Within LAK, CsRbSCl6 (space group P4/nmm) (remark: doubtful: it includes the strain energy of another functional's geometry) is found to have an energy per atom referenced to the F4̄3m atomic arrangement of -4.219 meV/atom.

Within DFT (LDA), ZrPtSi (space group P4/nmm, No. 129) (remark: doubtful: it includes the strain energy of another functional's geometry) is found to have an energy per atom referenced to the F4̄3m atomic arrangement of 543.8 meV/atom.